| Formula | Space group | Method | Calculated excess of the optical onset over the energy gap [eV] | Direct absorption onset at α = 10 μm⁻¹ [eV] | Direct absorption coefficient at 589 nm [per μm] | Ideal solar cell efficiency η (thickness L = 0.5 μm, direct absorption) [%] |
|---|---|---|---|---|---|---|
| monoclinic Rb2Co2PdS4 | C2/m, no. 12 | r2SCAN shifted to the HSE06 gap | 0.22 | 2.52 | 0.061 | 15.9 |
| monoclinic CaMoN3 | C2/m, no. 12 | r2SCAN shifted to the HSE06 gap | 0.01 | 1.85 | 19 | 27.4 |
| InSb3Te6 | P21/m | r2SCAN+rVV10 shifted to the HSE06 gap | 0.36 | 0.99 | 57 | 5.8 |
| triclinic Ag4B9Se9 | P-1, no. 2 | r2SCAN shifted to the HSE06 gap | 0.46 | 3.08 | 0.64 | 14.5 |